Compound  Case  Theory  Remark  Enthalpy at 298 K relative to the separated reactants [kJ/mol]
the reactant complex of the gas-phase protolysis NiCl2 + HI → NiClI + HCl  triplet  PW6B95-D3(BJ)//ωB97X-D3(BJ)  not checked against measurements  -42.7
the reactant complex of the gas-phase ligand exchange WH3Br2 + BH3 → WH4Br + BH2Br  doublet  ωB97M-V//ωB97X-D3(BJ)  not checked against measurements; strong spin-orbit coupling is left out  -152.6
post-reaction complex of the gas-phase ligand exchange IrCl(CO)₃ + Al(N(CH₃)₂)3 → Ir(N(CH₃)₂)(CO)₃ + Al(N(CH₃)₂)2Cl  spin singlet  r²SCAN-D4//ωB97X-D3(BJ)  not checked against measurements  -182.6
entrance-channel complex of the gas-phase Zr(NH₂)F₃ + NH₃ → Zr(NH₂)₂F₂ + HF protolysis  spin singlet  r²SCAN-D4//ωB97X-D3(BJ)  not checked against measurements  -82.1